First-principles data

Formula  Case  Functional  Remark  Energy change on moving the solute from the fifth atomic layer to a top-layer site that carries an adatom (negative if favourable) [eV]  Segregation energy from the fifth atomic layer to a threefold top-layer site (negative if favourable) [eV]  Segregation energy, E(atomic layer 3) − E(atomic layer 5) [eV]
clean (2×2)-reconstructed AlN(000-1) with aluminum adatoms  neutral P atom on N's site, in-plane supercell area 1.00 nm²  RPBE//r2SCAN+rVV10  r2SCAN+rVV10 missed its lab check  -2.46  -1.86  -1.53